{"formula": "NbMoN2", "sg": "No. 187", "xc": "PET-OMat-S (machine-learned potential)", "elastic modulus C44 [GPa]": 241.7, "isotropic Poisson ratio (VRH)": 0.248, "polycrystalline longitudinal sound velocity [km s⁻¹]": 8.203, "polycrystalline shear wave velocity [km s⁻¹]": 4.749, "Debye characteristic temperature from elastic data [K]": 714.8}
{"formula": "TaNbP2", "sg": "No. 187", "xc": "PET-OMat-S (machine-learned potential)", "elastic modulus C44 [GPa]": 183.7}
{"formula": "HfTiS4", "sg": "No. 164", "xc": "PBE+D3(BJ)", "elastic modulus C44 [GPa]": 15.52, "isotropic Poisson ratio (VRH)": 0.202}
{"formula": "Ru2Ni2SiGe", "sg": "No. 156", "xc": "PET-OMat-S (machine-learned potential)", "elastic modulus C44 [GPa]": 59.70, "isotropic Poisson ratio (VRH)": 0.377, "polycrystalline longitudinal sound velocity [km s⁻¹]": 5.605, "polycrystalline shear wave velocity [km s⁻¹]": 2.491, "Debye characteristic temperature from elastic data [K]": 360.6}
{"formula": "wurtzite CdSe", "xc": "PBE+D3(BJ)", "elastic modulus C44 [GPa]": 11.37, "observed": "C44 13.15 GPa (wurtzite, single crystal, 298 K, adiabatic)"}
{"formula": "YSc2N3", "sg": "No. 164", "xc": "MACE-MPA-0 (machine-learned potential)", "elastic modulus C44 [GPa]": 145.6, "isotropic Poisson ratio (VRH)": 0.191, "polycrystalline longitudinal sound velocity [km s⁻¹]": 8.878, "polycrystalline shear wave velocity [km s⁻¹]": 5.488, "Debye characteristic temperature from elastic data [K]": 773.8}
{"formula": "CuAl2", "sg": "No. 139", "case": "on the lattice of RuAl2", "xc": "DFT (r2SCAN)", "elastic modulus C44 [GPa]": 45.96}
{"formula": "CaFCl", "sg": "No. 129", "xc": "SevenNet-l3i5 (machine-learned potential)", "elastic modulus C44 [GPa]": 27.20, "isotropic Poisson ratio (VRH)": 0.289, "polycrystalline longitudinal sound velocity [km s⁻¹]": 5.002, "polycrystalline shear wave velocity [km s⁻¹]": 2.722, "Debye characteristic temperature from elastic data [K]": 346.4}
{"formula": "InGaS2", "sg": "No. 187", "xc": "PET-OMat-S+D3(BJ) (machine-learned potential)", "elastic modulus C44 [GPa]": 9.26}
{"formula": "InB5As2Sb4", "sg": "P3m1", "xc": "PET-MAD-S 1.6 (machine-learned potential)", "elastic modulus C44 [GPa]": 49.03, "isotropic Poisson ratio (VRH)": 0.233, "empirical-model Hv [GPa]": 9.151, "polycrystalline longitudinal sound velocity [km s⁻¹]": 5.412, "polycrystalline shear wave velocity [km s⁻¹]": 3.192, "Debye characteristic temperature from elastic data [K]": 396.4}
{"formula": "Hf3NbN4", "sg": "No. 166", "xc": "PET-OMAD-S (machine-learned potential)", "elastic modulus C44 [GPa]": 202.7, "isotropic Poisson ratio (VRH)": 0.246, "polycrystalline longitudinal sound velocity [km s⁻¹]": 5.996, "polycrystalline shear wave velocity [km s⁻¹]": 3.478, "Debye characteristic temperature from elastic data [K]": 514.4}
{"formula": "TiSSe", "sg": "No. 156", "case": "on the lattice of HfSSe", "xc": "PBE+D3(BJ)", "elastic modulus C44 [GPa]": 8.66}